First-principles data

## hexagonal Ru in P63/mmc, V substituting for Ru at the unstable stacking fault for 1/3[1-100] slip on (0001)
DFT (r2SCAN) results
Bader charge of V (on the site nearest the fault plane): 1.15 e
distance from V to its nearest atom (on the site nearest the fault plane): 2.616 Å
Bader charge of V (far from the fault): 1.17 e
distance from V to its nearest atom (far from the fault): 2.624 Å
relaxation volume (far from the fault): -0.4 Å³

## substitutional vanadium on an tantalum site in a-Ru50Ta50, averaged over sites
DFT (r2SCAN) results
remark: a learned potential made the glass
Bader charge of V: 0.91 e
Bader volume of V: 11.1 Å³
magnetic moment of V: 0.6 μB
distance from V to its nearest atom: 2.54 Å

## one V atom on a free-standing 1H-WS2 monolayer with a top-bottom S vacancy pair at the closest possible separation, at the site where it adsorbs
r2SCAN+rVV10 results
Bader charge of V: 0.89 e
Hirshfeld moment of V: 1.38 μB
net spin moment: 1 μB
shortest V-W distance: 2.54 Å

## one V atom on free-standing graphene with a four-atom hole (one C and its three neighbours), where it lands
r2SCAN+rVV10 results
Bader charge of V: 1.37 e
Hirshfeld moment of V: 2.05 μB
net spin moment: 1 μB
shortest V-C distance: 1.97 Å